γ-copper iodide | GLLB-SC | hole conductivity effective mass (directional harmonic mean) 0.402 m0; vs lab value: hole mass 1.4 m_e (from emission band temperature shift, exciton-electron collision emission)
CuAu-ordered InGaP2 in P-4m2, +1.5% biaxial strain in the (001) plane | LAK | cell volume per atom 24 Å³/atom